Simulation summary

We ran B2GP-PLYP-D3(BJ)//ωB97X-D3(BJ) on Cl⁻ production by DEA to gas-phase AlCl₂(OCH₂CF₃) with AlCl(OCH₂CF₃) as the neutral fragment (remark: not checked against measurements) and found that its thermodynamic energy threshold E_thr at 0 K is 1.51 eV.

When the gas-phase ion-pair formation e⁻ + CF3C≡CH → CF3CC⁺ (rearranged) + H⁻ + e⁻ (parent molecule: 3,3,3-trifluoropropyne) is calculated with PBE0-D3(BJ)//ωB97X-D3(BJ) (remark: not checked against measurements), the thermodynamic energy threshold E_thr at 0 K is 15.09 eV.

When the gas-phase dissociative electron attachment e⁻ + LaH2(NH2) → LaH(NH2)⁻ + H is calculated with PBE0-D3(BJ)//ωB97X-D3(BJ) (remark: not checked against measurements), the thermodynamic energy threshold E_thr at 0 K is 2.18 eV.

When the electron-induced dipolar dissociation of gaseous SiO(OH) into O⁻ and Si(OH)⁺ is calculated with CCSD(T)//ωB97X-D3(BJ) (remark: not checked against measurements), the thermodynamic energy threshold E_thr at 0 K is 10.89 eV.

When the gas-phase dissociative electron attachment e⁻ + ZnEt(NHMe) → Zn(NHMe)⁻ + C2H5 is calculated with ωB97M-V//ωB97X-D3(BJ) (remark: not checked against measurements), the thermodynamic energy threshold E_thr at 0 K is 1.72 eV.

We ran r²SCAN-D4//ωB97X-D3(BJ) on the gas-phase dissociative electron attachment e⁻ + MoCp(CO) → Mo(CO) + Cp⁻ (remark: not checked against measurements; a ground state's spin is unsure) and found that its thermodynamic energy threshold E_thr at 0 K is 2.15 eV.

When the gas-phase DEA channel GaH₃(NH₃) + e⁻ → GaH₂(NH₃)⁻ (as loosely bound fragments) + H is calculated with ωB97M-V//ωB97X-D3(BJ) (remark: not checked against measurements), the thermodynamic energy threshold E_thr at 0 K is 2.77 eV.

We ran B2GP-PLYP-D3(BJ)//ωB97X-D3(BJ) on the electron-induced dipolar dissociation of gaseous LaOF into F⁻ and LaO⁺ (remark: not checked against measurements) and found that its thermodynamic energy threshold E_thr at 0 K is 7.97 eV.

When the gas-phase dissociative electron attachment e⁻ + ZnMe(GeH3) → ZnMe + GeH3⁻ is calculated with ωB97M-V//ωB97X-D3(BJ) (remark: not checked against measurements), the thermodynamic energy threshold E_thr at 0 K is 1.27 eV.

When the gas-phase dissociative electron attachment e⁻ + Ir(NMe2)3 → Ir(NMe2)2⁻ + NMe2 is calculated with B2GP-PLYP-D3(BJ)//ωB97X-D3(BJ) (remark: not checked against measurements), the thermodynamic energy threshold E_thr at 0 K is 2.03 eV.

When the gas-phase ion-pair formation e⁻ + HfMeCl2 → HfCl2⁺ + CH3⁻ + e⁻ is calculated with ωB97M-V//ωB97X-D3(BJ) (remark: not checked against measurements), the thermodynamic energy threshold E_thr at 0 K is 10.64 eV.

When the gas-phase ion-pair formation e⁻ + MgCl(NMe2) → MgCl⁺ + NMe2⁻ + e⁻ is calculated with PBE0-D3(BJ)//ωB97X-D3(BJ) (remark: not checked against measurements), the thermodynamic energy threshold E_thr at 0 K is 10.05 eV.